When gas-phase ligand exchange between RuF5 and AlH3 to form RuHF4 and AlH2F is calculated with ωB97X-D3(BJ), the Ru-H distance (new bond in the first product) is 1.55 Å, the Ru-H Mayer bond order (new bond in the first product) is 0.93, the Hirshfeld charge on the Ru in the first product is 0.88 e, the Al-F distance (new bond in the second product) is 1.66 Å, the Al-F Mayer bond order (new bond in the second product) is 1.08 and the Hirshfeld charge on the Al in the second product is 0.61 e.
We ran r2SCAN-D4//ωB97X-D3(BJ) on the gas-phase dissociative electron attachment e⁻ + AlH(AsH3) → Al(AsH3) + H⁻ (remark: not checked against measurements; the neutral has a lower form) and found that its thermochemical threshold energy at 0 K is 2.16 eV.
When thermal ALD of IrSi on Si-terminated IrSi(011) (axes b < a < c) from IrCl(CO)3, then Si2Cl6, then H2 (doses: 10 Pa for 2 s then 100 Pa for 10 s then 100 Pa for 10 s, with 5 s purges) is calculated with a mean-field microkinetic model on optB88-vdW//rev-vdW-DF2 (worse than guessing on published processes) (remark: this model missed its lab check; growth from the precursor alone may be false; the model has no sink for the precursor's carbon, so any that stays limits growth; some by-products' volatility is assumed; saturation is unsure, as dense layers rebuild the surface; self-limited growth, off the film's composition), the net Ir growth per cycle (200 °C) is 5.5 atoms/nm², the net Si growth per cycle (200 °C) is 0.12 atoms/nm², the net Ir growth per cycle (300 °C) is 10 atoms/nm², the net Si growth per cycle (300 °C) is 0.76 atoms/nm², the net Ir growth per cycle (400 °C) is 14 atoms/nm² and the net Si growth per cycle (400 °C) is 0.88 atoms/nm².
When O-site F in amorphous In-Zn mixed oxide ([In]:[Zn] = 1:3) (at an O site originally bonded to Zn at 1.95 Å, Zn at 1.98 Å, Zn at 2.01 Å, In at 2.22 Å) is calculated with HISS (remark: a learned potential made the glass; not checked against measurements; one site in one model), the reaction energy of filling the O vacancy (negative if favourable) (from ½F2, charge 0 when empty and +1 when filled, Fermi level at the conduction band minimum) is -4.49 eV and the reaction energy of filling the O vacancy (negative if favourable) (from ½F2, charge +2 when empty and +1 when filled, Fermi level at the conduction band minimum) is -6.20 eV.
When the gas-phase reaction AuMe3(CO) → AuMe3 + CO is calculated with a collision-limit estimate on ωB97M-V//PBE0-D3(BJ) (remark: not checked against measurements), the log10 of an upper bound on the high-pressure rate constant in s⁻¹ (200 °C) is 8.0, the log10 of an upper bound on the high-pressure rate constant in s⁻¹ (300 °C) is 9.7 and the log10 of an upper bound on the high-pressure rate constant in s⁻¹ (400 °C) is 11.0.
When an I atom (bonded to Ti; one of 2 alike) of intact adsorbed TiI4 on amorphous SiO2 with 4.1 OH per nm² (coverage 0.69 per nm²) is calculated with r2SCAN ΔSCF on r2SCAN+rVV10 geometries (remark: its lab check passed, but had no case like this; one small patch, and a learned potential made the glass; the surface is metastable, as it has a lower form), the core-level I 3d5/2 binding energy (from the vacuum level of the adsorbate-free surface, calibrated to one measured line) is 624.14 eV.
When Cu substituting for Ni at the Σ7 (321)[-111] symmetric tilt grain boundary in CsCl-type NiAl (one solute atom per 0.92 nm²) is calculated with DFT (PBEsol) (remark: not checked against measurements), the Rice-Wang change in the work of separation per solute atom (negative if embrittling) (solute at its most stable site on either fracture surface) is -0.20 eV.
When a Si atom (bonded to N and 3 C) of intact adsorbed SiMe3(NMe2) on bare amorphous InGaZnO4 (coverage 0.86 per nm²) is calculated with r2SCAN on r2SCAN+rVV10 geometries (remark: one small patch, and a learned potential made the glass), the Bader charge of Si (ground state) is 2.84 e, the Bader charge of Si (with the core hole, counting its charge) is 2.00 e and the adsorbate's gain of Bader electrons with the core hole (which overstates the charge transfer) is 0.12.
When a surface Hf atom (bonded to 6 O, and to Cl of the adsorbate; 1.5 Å below the adsorbate-free surface's top heavy atom; one of 2 alike) beside intact adsorbed Si2Cl6 on hydroxylated (-111) surface of monoclinic HfO<sub>2</sub> with 2.3 terminal and 2.3 bridging OH groups per nm² (coverage 0.76 per nm²) is calculated with r2SCAN ΔSCF on r2SCAN+rVV10 geometries (remark: its lab check passed, but had no case like this; partly dissociated, with a bond stretched by over 18%; its calibration, in a metal, may not carry over; at best metastable, as a reacted form is lower; less sure for a transition metal in a compound), the core-level Hf 4f7/2 binding energy (from the vacuum level of the adsorbate-free surface, calibrated to one measured line) is 21.56 eV.
When the reaction Ti(cyclo[CCHCHCHCH])(CH3)2(Cp)* → Ti(CH3)2(Cp)* + cyclo[CCHCHCHCH]* on Si-terminated C54-TiSi2(111) is calculated with optB88-vdW//rev-vdW-DF2 (remark: this method puts whole depositions too far uphill; the surface itself rearranges), the reaction energy (each species adsorbed separately) is 0.35 eV.
When the gas-phase reaction Mo(CH2CHCH2)Cp(CO)2 → Mo(CH2CHCH2)Cp(CO) + CO is calculated with ωB97M-V//PBE0-D3(BJ) (remark: this method missed its lab check; a ground state's spin is unsure), the reaction enthalpy at 298 K is 185.8 kJ/mol.
When atomic Cu adsorbed on Al-terminated θ-CuAl2(001) precovered with 3.4 CH3CH(CH2)CH3 per nm² (1.46 nm² cell) is calculated with rev-vdW-DF2 (remark: the surface itself rearranges), the shortest bond from adsorbate Cu to surface Al is 2.43 Å.
We ran B2GP-PLYP-D3(BJ)//ωB97X-D3(BJ) on the gas-phase dissociative ionization e⁻ + SiMe3(StBu) → SiMe3⁺ + StBu + 2 e⁻ (remark: not checked against measurements) and found that its thermochemical threshold energy at 0 K is 9.97 eV.
When H<sub>2</sub>/hydroxylated anatase TiO<sub>2</sub>(001), terminal OH density 4.7 nm⁻² (coverage 0.78 per nm², intact) is calculated with r2SCAN+rVV10 (remark: not checked against measurements; the real surface's reconstruction is left out), the adsorption energy (negative if bound) is -0.08 eV.
When a free-standing (010) film of 7 cation layers cut from polar orthorhombic (Pca21) ZrO2 (polar axis c, bare) is calculated with r2SCAN on r2SCAN+rVV10 geometries (remark: not checked against measurements), the surface energy (mean of both faces) is 1.88 J/m2, the energy relative to the bulk monoclinic (P21/c) phase is 499.9 meV per cation, the energy of the crystal that it was cut from relative to the bulk monoclinic (P21/c) phase is 50.0 meV per cation and the magnitude of the difference between its faces' vacuum levels is 0.14 eV.
When Ru substituting for one Cu atom at a depth of 1.8 Å in Cu(100) is calculated with RPBE on rescaled rev-vdW-DF2 geometries (remark: the same calculation in rev-vdW-DF2 missed its lab check on pure metals), the substitution energy (Ru taken from solid Ru, Cu returned to solid Cu) is 0.99 eV and the segregation energy (from the like site 5.4 Å deep, negative if this site is favored) is 0.06 eV.